Calculated properties

* LaAuSi [P-6m2, #187], (11-20) face, film 8.6 angstroms in thickness: r²SCAN surface energy 1.28 J/m2
* CoSb2-type IrN2: r²SCAN+D3(BJ) calculated largest spacing between adjacent energy levels near the Fermi level 0.520 eV, calculated energy gap between occupied and unoccupied states 0.520 eV
* Co2Pt2Ni5 [C2/m], (001) surface, 10.8 Å film: HSE06 (remark: doubtful: it includes the strain energy of another functional's geometry) surface energy 1.58 J/m2
* Zr2WVC4, (11-20) slab, approximately 8 Å thick, with Ta on the outermost Zr sites: HSE12s (remark: doubtful: the cells may differ in a second way, such as a distortion that only some of them made, so their differences needn't come from the stated change) work function φ 4.12 eV
* CsRbNa2S2 [P4mm, #99], Cd replacing Na (Cd_Na), on 1 of 8 sublattice sites: PBEsol substitutional energy 1.89 eV
* NaBC [P63/mmc, #194], (11-20) face, film 4.2 angstroms in thickness: optB88-vdW (remark: doubtful: it includes the strain energy of another functional's geometry) surface energy 2.01 J/m2
* CdZnO2 [Cmc21, #36]: r²SCAN+D3(BJ) formation energy from the elements -1.39 eV/atom
* TiWB2 [Pmc21], neutral Ti-on-W antisite, 32-atom cell: PBEsol density of states within about 0.4 eV of the Fermi energy 0.236 states/eV per atom
* TaPt [Pmma], (110) surface, 9.5 Å film: AM05 density of states within about 0.2 eV of the Fermi energy 0.957 states/eV per atom
* Sc5Ge3 [P63/mcm], Zr substituting for Sc (8-fold site), 1 in 20: r²SCAN density of states within about 0.4 eV of the Fermi energy 0.604 states/eV per atom
* Cu3AgN4C4O4 [P-1, #2]: rev-vdW-DF2 effective mass of electrons 0.73 m_0
* Zr3Mn3Ge2Si [P-62m]: HSE06 net magnetic moment μ 0.94 μB per atom
* V2RhPd2 [I4/mmm, #139]: PET-OMat-S (machine-learned potential) min. optical phonon freq. at Γ (imag. as negative) 93.09 cm-1
* PbCdSnS3 [P3m1, #156], (11-20) face, film 6.0 angstroms in thickness: PBEsol ionization potential (IP) 4.69 eV
* MgIn4Ga4 [I4/mmm]: PET-OMat-S (machine-learned potential) (remark: doubtful: it relaxed to a cell whose proportions differ from the given one's by over 8%) average volume per atom 22.8 Å3/atom
* Rh2Pt [I4/mmm, #139], (001) face, film 11.5 angstroms in thickness: HSE06 (remark: doubtful: it includes the strain energy of another functional's geometry) surface energy 2.92 J/m2
* Cu2GeO3 [Cc, #9], (010) face, film 5.3 angstroms in thickness: vdW-DF2 calculated smallest valence-to-conduction band gap at the same k-point 1.084 eV
* 4H-PbI2 [P63mc, #186], 2D slab, 1L: r²SCAN+D3(BJ) ionization potential (IP) 6.64 eV
* hexagonal-diamond Ge [P63/mmc, #194], substitutional Li dopant (Li_Ge), 3.12% Li-doped: PBEsol calculated energy gap between occupied and unoccupied states 0.000 eV
* CrAlSe3 [Cmc21, #36], 2D slab, 1L: rVV10 net magnetic moment μ 0.60 μB per atom
* Y2CBr2 [R-3m, #166], 2D slab, 2 monolayers: TASK calculated smallest valence-to-conduction band gap at the same k-point 1.731 eV
* α-WO3 [P4/ncc, #130], Lu replacing W (Lu_W), on 1 of 8 sublattice sites: PBEsol net spin magnetisation per cell 3 μ_B, highest spin magnetic moment among all atomic sites 0.713 μ_B
* Mn2RuC6N6 [P-31m, #162]: GW (G0W0@HSE06) calculated largest spacing between adjacent energy levels near the Fermi level 5.616 eV, calculated energy gap between occupied and unoccupied states 5.616 eV
* Ca2MgIn6, (10-10) slab, around 11 Å in thickness, indices relative to the ordered structure's axes, outermost In exchanged for Al: HSE06 density of states within about 0.2 eV of the Fermi energy 0.315 states/eV per atom
* BaScIrO6 [P312], (11-20) surface, 8.0 Å film: PBEsol surface energy 0.70 J/m2
* Na2IrF6 [P-31m, #162]: LDA calculated largest spacing between adjacent energy levels near the Fermi level 2.383 eV, calculated energy gap between occupied and unoccupied states 0.000 eV
* CoNi2Sn4 [C2/m, #12], (001) face, film 10.0 angstroms in thickness: r²SCAN work function φ 4.17 eV
* SrRuSn3 [I4mm], (100) surface, 4.8 Å film: r²SCAN mean distance to the closest neighbouring atom 2.752 Å, slab thickness d between the centres of the outermost atoms 3.430 Å, minimum interatomic distance 2.568 Å
* SrAu2In [P63/mmc, #194], (10-10) face, film 12.4 angstroms in thickness: r²SCAN work function φ 3.18 eV
* CaCrMoO6 [Cm, #8]: PBEsol (remark: doubtful: the cell and its end members may not have kept one structure) enthalpy of mixing ΔH_mix from the C2/m end members CaCr2O6 and CaMo2O6 -17.86 meV/atom
* SrSc2In3 [P4/mmm]: r²SCAN density of states within about 0.4 eV of the Fermi energy 0.652 states/eV per atom
* B2 CoAl [Pm-3m, #221], B replacing Al (B_Al), 3.12% B-doped: HSE12 (remark: doubtful: the k-mesh, or the interpolation on it, may be too coarse) density of states within about 0.4 eV of the Fermi energy 0.227 states/eV per atom